First-principles data

## ordered PtS₀.₅Te₁.₅, neutral sulfur-site vacancy in a sheet, 36-atom cell
sX-LDA results
remark: doubtful: this k-mesh is coarse for a metal
work function φ: 5.04 eV